First-principles data

* In$_2$SbTe [P4/mmm]: r2SCAN+rVV10 energy cost of the most favourable interchange of two atoms of different species -0.09 eV
* Al$_6$Re [Cmcm]: DFT (r2SCAN) energy cost of the most favourable interchange of two atoms of different species 1.88 eV
* Li$_2$SiO$_3$ [Cmc2$_1$]: DFT (r2SCAN) energy cost of the most favourable interchange of two atoms of different species 3.95 eV
* ThCr2Si2-type Pd$_2$SrSb$_2$: r2SCAN+rVV10 (remark: another defect is cheaper) energy cost of the most favourable interchange of two atoms of different species 1.92 eV
* Pd$_2$Ba$_3$As$_3$ [Cmcm]: r2SCAN+rVV10 (remark: another defect is cheaper) energy cost of the most favourable interchange of two atoms of different species 0.94 eV
* Al$_4$Ni$_2$Li$_3$ [P$\bar{3}$m1]: DFT (r2SCAN) energy cost of the most favourable interchange of two atoms of different species 0.78 eV
* ScNi12Sn3 [P4/mmm]: DFT (r2SCAN) energy cost of the most favourable interchange of two atoms of different species 0.10 eV
* Ni$_2$Fe$_3$N [P4$_1$32]: DFT (r2SCAN) energy cost of the most favourable interchange of two atoms of different species 0.11 eV
* wurtz-stannite GaCd$_2$AgS$_4$: r2SCAN+rVV10 energy cost of the most favourable interchange of two atoms of different species 0.29 eV
* AlFe$_3$Si$_2$ [P4/mmm]: DFT (r2SCAN) energy cost of the most favourable interchange of two atoms of different species -0.13 eV
* LuNaTe$_2$ [R$\bar{3}$m]: r2SCAN+rVV10 energy cost of the most favourable interchange of two atoms of different species 1.30 eV
* Co$_4$MgScB$_4$ [P2$_1$/m], elements: metals: DFT (r2SCAN) energy cost of the most favourable interchange of two atoms of different species 0.00 eV
* AgSn2As3 [Cc]: r2SCAN+rVV10 energy cost of the most favourable interchange of two atoms of different species 0.82 eV
* Mn$_8$Si [Fmm2]: DFT (r2SCAN) energy cost of the most favourable interchange of two atoms of different species 0.26 eV
* Sn$_2$Be$_2$As$_3$P [C2]: hybrid DFT (HSE06) energy cost of the most favourable interchange of two atoms of different species 1.01 eV
* HgIn4As4Se [R3m]: DFT (r2SCAN) energy cost of the most favourable interchange of two atoms of different species 0.04 eV